At the r²SCAN level, ruthenium diffusing along a symmetric Σ3 (111)[11̄0] tilt boundary in FCC copper (remark: this method missed its lab check) shows a segregation energy from the energetically most favorable site in bulk copper (negative if exothermic) of 0.02 eV.